Computed values

Within PBEsol, La₂W₂C₃ [C2/m] is found to have a ΔHf of -0.2 eV atom⁻¹.

Mo₂Si₃ [P4̄c2] was studied in r2SCAN, where its ΔHf equals -0.1 eV atom⁻¹.

Within r2SCAN, TiPtGe [P4̄3m] is found to have a ΔHf of -0.7 eV atom⁻¹.

CrRh₂ [I4/mmm] was studied in MACE-MPA-0 (machine-learned potential), where its ΔHf equals -0.1 eV atom⁻¹.

Ta2Co3NiSi4 [P-4m2] was studied in vdW-DF-cx (remark: doubtful: it includes the strain energy of another functional's geometry), where its ΔHf equals -0.5 eV atom⁻¹.

Li3AgLu4Se8 [P-3m1] was studied in optPBE-vdW, where its ΔHf equals -1.6 eV atom⁻¹.

CdZn₂Bi₂ [P3̄m1] was studied in PET-OMAD-S (machine-learned potential), where its ΔHf equals 0.1 eV atom⁻¹.

Within r2SCAN, Al₇AsSb₆ [I4̄m2] is found to have a ΔHf of -0.3 eV atom⁻¹.

KBrI₆ [C2/m] was studied in LDA (remark: doubtful: it includes the strain energy of another functional's geometry), where its ΔHf equals -0.8 eV atom⁻¹.

Within r2SCAN, Rb2Cu6SnGe [R3m] is found to have a ΔHf of 0.2 eV atom⁻¹.

Lu₄SbSe₃ [I4/mmm] was studied in MACE-MPA-0 (machine-learned potential), where its ΔHf equals -1.4 eV atom⁻¹.

MnGe2O5 [P-1] was studied in vdW-DF2 (remark: not the ground state; doubtful: it includes the strain energy of another functional's geometry), where its ΔHf equals -1.6 eV atom⁻¹.

In experiments on TiC (NaCl type, Fm-3m), the formation enthalpy is -185 kJ/mol (298 K). titanium carbide [Cmmm] was studied in PBEsol, where its ΔHf equals -0.1 eV atom⁻¹.

LaCoZn [P6̄2m] was studied in SevenNet-0 (machine-learned potential), where its ΔHf equals -0.2 eV atom⁻¹.

Within SevenNet-l3i5 (machine-learned potential), RhNi₄ [I4/mmm] is found to have a ΔHf of 0.1 eV atom⁻¹.

Within RPA@PBEsol, Li₃Ge [Fm3̄m] (remark: doubtful: it includes the strain energy of another functional's geometry) is found to have a ΔHf of -0.3 eV atom⁻¹.